Computed values

tungstenite (WS2) (P63/mmc, No. 194), H interstitial, 2H, expt. lattice, +1 charge state | r2SCAN (remark: such values missed their lab check, which had only other elements) | W 4f ΔBE (initial state, defective minus perfect crystal, 3-atom average at 1.9 Å from the defect center): 0.81 eV | S 2p ΔBE (initial state, defective minus perfect crystal, 6-atom average at 2.4 Å from the defect center): 0.57 eV | W 4f ΔBE (initial state, defective minus perfect crystal, 3-atom average at 3.7 Å from the defect center): 0.46 eV | S 2p ΔBE (initial state, defective minus perfect crystal, 3-atom average at 4.0 Å from the defect center): 0.50 eV